Compound, System, Method, Remark, Result
amorphous InGaZnO4 (cooled at 270 K/ps), "O atom (bonded to 1 In, 1 Ga and 1 Zn at 1.83 to 2.11 Å), defect-free, quenched sample 1", HSE06 on r²SCAN geometries, such values missed their lab check; a learned potential made the glass, NQCC C_Q for ¹⁷O 5.31 MHz
amorphous In-Ga-Zn oxide (In:Ga:Zn = 1:1:2), "O atom (bonded to 1 Ga and 3 Zn; 3.02 Å from the defect) at an O vacancy holding one H (charge +1; as H on metal; the missing O was bonded to 1 In and 2 Zn; nearest metals Zn at 1.8 Å, In at 2.0 Å, Zn at 2.8 Å, Zn at 2.9 Å and Zn at 3.0 Å)", r2SCAN meta-GGA, such values missed their lab check; a learned potential made the glass, NQCC C_Q for ¹⁷O 3.49 MHz; EFG tensor asymmetry 0.34
amorphous 2:2:1 indium-gallium-zinc oxide, "O atom (of a hydroxyl; neighbours Zn at 2.07 Å (which has 4 O), In at 2.22 Å (5 O), In at 2.32 Å (6 O); H at 0.969 Å; 0.97 Å from the defect) at interstitial H (charge -1; as a hydroxyl; nearest metals Zn at 2.4 Å, Zn at 2.5 Å, In at 2.8 Å, In at 2.9 Å and In at 2.9 Å)", r2SCAN meta-GGA, "such values missed their lab check; a learned potential made the glass; metals trap two of the electrons, and in HSE06 such forms are almost never as stable as charge +1; includes a lasting rearrangement of the glass", NQCC C_Q for ¹⁷O -6.18 MHz; EFG tensor asymmetry 0.12
amorphous In-Ga-Zn oxide (In:Ga:Zn = 5:1:3), "O atom (bonded to 2 In and 1 Zn; to 2 In and 2 Zn without the defect; 2.40 Å from the defect) at an O vacancy (charge +2; the missing O was bonded to 3 In and 1 Zn; nearest metals In at 2.3 Å, In at 2.3 Å, Zn at 2.6 Å, In at 2.6 Å and In at 3.7 Å)", r2SCAN meta-GGA, such values missed their lab check; a learned potential made the glass, NQCC C_Q for ¹⁷O 4.13 MHz; EFG tensor asymmetry 0.88
amorphous 3:2:1 indium-gallium-zinc oxide, "O atom (bonded to 3 In at 2.03 to 2.09 Å), non-defective cell, melt-quench realization 1", LAK on r²SCAN geometries, such values missed their lab check; a learned potential made the glass, NQCC C_Q for ¹⁷O 4.70 MHz
amorphous 2:1:1 indium-gallium-zinc oxide, "O atom (bonded to 2 In and 1 Ga; 3.14 Å from the defect) at interstitial H (charge -1; as a hydroxyl; nearest metals Ga at 2.4 Å, In at 2.5 Å, In at 2.6 Å, Zn at 2.7 Å and In at 3.0 Å)", r2SCAN meta-GGA, "such values missed their lab check; a learned potential made the glass; it may ionize in a larger cell; metals trap two of the electrons, and in HSE06 such forms are almost never as stable as charge +1", NQCC C_Q for ¹⁷O 5.16 MHz; EFG tensor asymmetry 0.71
amorphous Ga-Zn oxide (Ga:Zn = 1:2), "O atom (bonded to 1 Ga and 2 Zn; 3.66 Å from the defect) at interstitial H (charge -1; as a hydroxyl; nearest metals Zn at 2.3 Å, Zn at 2.4 Å, Ga at 2.6 Å, Ga at 2.6 Å and Ga at 2.9 Å)", HSE06 on r²SCAN geometries, "such values missed their lab check; a learned potential made the glass; metals trap two of the electrons, and in HSE06 such forms are almost never as stable as charge +1", NQCC C_Q for ¹⁷O 5.03 MHz
amorphous ternary oxide containing indium and gallium in a mole ratio of 1 to 5, "O atom (bonded to 3 Ga; 3.05 Å from the defect) (the lower in coupling of 2 such) at an O vacancy (charge 0; the missing O was bonded to 3 Ga; nearest metals Ga at 1.5 Å, Ga at 1.6 Å, Ga at 2.3 Å, In at 3.1 Å and Ga at 3.4 Å)", r2SCAN meta-GGA, such values missed their lab check; a learned potential made the glass, NQCC C_Q for ¹⁷O 4.86 MHz; EFG tensor asymmetry 0.30